When sodium interstitial in amorphous TiO2 (charge +1 e, most stable site in each amorphous cell, cell-averaged) is calculated with r2SCAN meta-GGA (remark: this method missed its lab check; a learned potential made the glass), the distance from Na to its nearest neighbor is 2.24 angstrom.